Rb2Ba3Cu2Sb2S10 (space group C2/m) | r²SCAN+rVV10 | electron band mass 1.10 m_e
triclinic Cu2O6RhTe (space group #2) | r2SCAN | electron band mass 4.60 m_e
orthorhombic Cl3SU (space group #74) | r²SCAN+rVV10 | electron band mass 30.00 m_e
monoclinic O6PaScV (space group #5) | r2SCAN | electron band mass 17.00 m_e
Bi3GaO6 (space group Cmc21) | r2SCAN | electron band mass 0.96 m_e
hexagonal AlCOY (space group #186) | r2SCAN | electron band mass 0.51 m_e
trigonal BaO6PuY (space group #163) | r2SCAN | electron band mass 20.00 m_e
triclinic Ca2O8Se3 (space group #2) | r2SCAN | electron band mass 2.30 m_e
triclinic Np3O12Rb2Rh (space group #2) | r2SCAN | electron band mass 3.20 m_e
monoclinic AsCaCsS4 (space group #11) | r²SCAN+rVV10 | electron band mass 0.96 m_e
tetragonal O2Ti (space group #139) | r2SCAN | electron band mass 0.70 m_e [measured: O2Ti (anatase, I41/amd): electron mass = 1 m_e (single crystal)]
YTa3N6 (space group P21/m) | r2SCAN | electron band mass 0.65 m_e
monoclinic Ag6O7Si2 (space group #4) | r2SCAN | electron band mass 0.59 m_e
monoclinic Ac2K3LaS6 (space group #12) | r²SCAN+rVV10 | electron band mass 0.64 m_e
orthorhombic ScCm2TaO7 (space group #74) | r2SCAN | electron band mass 0.84 m_e
BaGa3Cr9O19 (space group P63mc) | r²SCAN+U | electron band mass 2.30 m_e
orthorhombic Mg4STe3 (space group #31) | r²SCAN+rVV10 | electron band mass 0.23 m_e
orthorhombic Br5Cs2Tl (space group #62) | r²SCAN+rVV10 | electron band mass 0.53 m_e
tetragonal F6FeLi (space group #102) | r²SCAN+U | electron band mass 5.70 m_e
orthorhombic AgBaBr5Cs2 (space group #36) | r²SCAN+rVV10 | electron band mass 0.41 m_e
C10H15N5O4 (space group P21) | r²SCAN+rVV10 | electron band mass 3.00 m_e
monoclinic AgNb3O8 (space group #14) | r2SCAN | electron band mass 4.70 m_e
tetragonal Ag2GeMgTe4 (space group #121) | r²SCAN+rVV10 | electron band mass 0.13 m_e
orthorhombic AsCrSe3 (space group #62) | r²SCAN+rVV10 | electron band mass 0.41 m_e
rhombohedral I6O18Rb2Sn (space group #148) | r2SCAN | electron band mass 1.10 m_e
Tl2CmP2S7 (space group C2/m) | r²SCAN+rVV10 | electron band mass 1.20 m_e
triclinic AgHg5O6 (space group #2) | r²SCAN+rVV10 | electron band mass 1.50 m_e
triclinic H2I3Pu (space group #2) | r²SCAN+rVV10 | electron band mass 8.20 m_e
Zn2(PO4)(OH) (space group Pnnm) | r2SCAN | electron band mass 0.43 m_e
rhombohedral Bi6GeTe10 (space group #166) | r²SCAN+rVV10 | electron band mass 0.34 m_e
Ag2CuAlF6 (space group C2/m) | r2SCAN | electron band mass 1.00 m_e
orthorhombic CrN4Sr3 (space group #61) | r2SCAN | electron band mass 1.60 m_e